Calculated properties

compound & symmetry & case & functional & remark & result & lab value \\
\hline
monoclinic GaBAl2N2P2 & Pm & - & rSCAN & - & calculated band gap E_g 1.18 eV & - \\
Ti3C2Si & P63/mmc & N substituting for C, 25% N & r²SCAN & - & electronic density of states near the Fermi level (within about 0.4 eV) 0.335 states/eV per atom & - \\
orthorhombic Al2PAs & Pmn21 & - & LDA & doubtful & electron effective mass m* 0.33 m0 & - \\
rhombohedral GaInAsSb & R3m & - & GGA-PBE & - & atomic volume 30.1 Å³ per atom & - \\
trigonal Hf4Zr3TiS16 & P-3m1 & - & PBE+D3(BJ) & - & single-crystal elastic constant C33 45.19 GPa; single-crystal elastic constant C44 12.66 GPa; highest phonon frequency at q = 0 for the cell used in the calculation 347.6 1/cm; ΔE_mix vs. P-3m1 HfZrS4 and P-3m1 HfTiS4 2.051 meV per atom & - \\
4H hexagonal Ag(0001) slab & - & 11.7 Å film & PBE+D4 & doubtful: the k-mesh, or the interpolation on it, may be too coarse & electronic density of states near the Fermi level (within about 0.2 eV) 0.281 states/eV per atom & - \\
trigonal InGaAl2N4(11-20) slab & P3m1 & 6.5 Å film & GGA-PBE & - & mean nearest-neighbour distance 1.884 Å; film thickness (nucleus to nucleus) 5.427 Å; shortest interatomic contact 1.802 Å & - \\
cubic RuRhAgAl & F-43m & Mn at the Ru position, 1 in 8 & LAK & doubtful: it includes the strain energy of another functional's geometry & substitution energy -1.44 eV & - \\
hexagonal MgTiB4 & P6/mmm & - & LDA & - & wavenumber of the lowest-lying optical phonon at the Brillouin zone centre (negative if imaginary) 236.4 1/cm & - \\
orthorhombic InAu3O2 & Pmma & - & GGA-PBE & - & lattice constant a 7.659 Å; b-axis lattice constant 6.240 Å; c-axis length 5.057 Å; theoretical density 10.14 g/cm^3; mean nearest-neighbour distance 2.115 Å; average distance between Au and its 2 nearest neighbours 2.069 Å & - \\
orthorhombic LiGaSSe(100) slab & Pmn21 & 9.7 Å film & GGA-PBE & doubtful: it includes the strain energy of another functional's geometry & surface formation energy 0.28 J m-2 & - \\
Sn2GeSeTe2 & P3m1 & - & GGA-PBE & - & formation energy per atom -0.26 eV/atom & - \\
monoclinic PtCu3(100) slab & P2/m & 12.6 Å film & r²SCAN & - & electronic density of states near the Fermi level (within about 0.2 eV) 0.397 states/eV per atom & - \\
tetragonal Zn5S4Te & I-4m2 & - & GGA-PBEsol & - & calculated band gap E_g 1.01 eV & - \\
AlB2 & P6/mmm & (11-20) surface, 10.5 Å film & rSCAN & - & work function φ 4.85 eV & - \\
monoclinic HfTi3N4 & C2/m & - & PET-OMAD-S (machine-learned potential) & - & formation energy per atom -1.94 eV/atom & - \\
PdCd3 & Pm-3m & (111) surface, 9.6 Å film & GGA-PBEsol & doubtful & electronic density of states near the Fermi level (within about 0.2 eV) 0.519 states/eV per atom & - \\
orthorhombic CrB(001) slab & - & 14.5 Å film & GGA-PBEsol & - & electronic density of states near the Fermi level (within about 0.2 eV) 0.707 states/eV per atom; spin polarisation of the electronic states near the Fermi level 5.75 % & - \\
2H-WTe2 & - & 2D slab, 3 layers & r²SCAN & - & calculated lowest direct band-gap energy E_dir 1.120 eV & - \\
Co & Fd-3m & (001) surface, 6.0 Å film & GGA-PBE & - & surface formation energy 2.40 J m-2 & Co (phase not stated): mean surface energy = 2.282 J/m² (high temperature, printed temperature unit doubtful) \\
hexagonal Fe2W & P63/mmc & - & revPBE & doubtful & electronic density of states near the Fermi level (within about 0.4 eV) 1.038 states/eV per atom; spin polarisation of the electronic states near the Fermi level 10.21 %; maximum local spin moment 1.316 μB & - \\
monoclinic PbSeO3(001) slab & P21/m & 6.4 Å film & PET-OMAD-S (machine-learned potential) & - & surface formation energy 0.14 J m-2 & - \\
orthorhombic WRuP2(010) slab & Pmn21 & 17.4 Å film & GGA-PBEsol & - & work function φ 4.85 eV & - \\
tetragonal HfZrNbN3 & I4mm & - & GGA-PBEsol & - & electronic density of states near the Fermi level (within about 0.2 eV) 0.363 states/eV per atom & - \\
monoclinic TiBr2Cl2 & C2 & - & r²SCAN & doubtful: it includes the strain energy of another functional's geometry & ΔE_mix vs. C2/c TiCl4 and C2/c TiBr4 2.450 meV per atom & - \\
hexagonal VMoN2(11-20) slab & P-6m2 & 7.1 Å film & LDA & - & electronic density of states near the Fermi level (within about 0.2 eV) 0.579 states/eV per atom & - \\
β-Ga2O3(100) slab & C2/m & 12.1 Å film & GGA-PBE & - & surface formation energy 0.46 J m-2 & - \\
monoclinic SnPtS4 & P2/m & - & PBE+D3(BJ) & - & wavenumber of the lowest-lying optical phonon at the Brillouin zone centre (negative if imaginary) 101.0 1/cm & - \\
tetragonal Fe4CoPt5(110) slab & P4/mmm & 7.6 Å film & GGA-PBEsol & - & mean nearest-neighbour distance 2.586 Å; film thickness (nucleus to nucleus) 5.652 Å; shortest interatomic contact 2.506 Å & - \\
orthorhombic AgNO2 & Imm2 & 2D slab, 3 layers & optB88-vdW & - & valence band maximum below the vacuum level 6.58 eV & - \\
hexagonal Be & P63/mmc & neutral B interstitial, 72-atom cell, from the pure elements & r²SCAN & doubtful & formation energy E_f 3.78 eV & - \\
half-Heusler MgCuBi & F-43m & (110) surface, 11.2 Å film & PBE+D3(BJ) & doubtful: it includes the strain energy of another functional's geometry & surface formation energy 0.96 J m-2 & - \\